First-principles data

At the r²SCAN+rVV10 level, the 197Au Mössbauer spectrum of Au2O(TeO3)2 (space group Pba2) shows a quadrupole splitting (Au) of -0.62 mm/s, a field gradient Vzz (Au) of -5.57 ×10²¹ V/m² and a field gradient's asymmetry (Au) of 0.54.